First-principles data

At the PBEsol ΔSCF on r2SCAN+rVV10 geometries level, a surface Pd atom (bonded to 9 Pd, and to Ru of the adsorbate; 0.1 Å above the adsorbate-free surface's top heavy atom; one of 2 alike) beside intact adsorbed Ru(EtCp)2 on bare Pd(111) (coverage 0.95 per nm²) (remark: its lab check passed, but had no case like this; partly dissociated, with a bond stretched by over 18%) shows a Pd 3d5/2 BE (vs. E_F, one-point calibration to experiment) of 335.08 eV and a Pd 3d5/2 binding energy shift relative to the substrate peak of 0.00 eV.